Computed values

formula	symmetry	functional	remark	enthalpy of mixing ΔH_mix from the C2/m end members Tl₅Br₃I₂ and In₅Br₃I₂ [meV/atom]
Tl4InBr3I2	C2/m	r2SCAN+SOC	doubtful: it includes the strain energy of another functional's geometry	1.472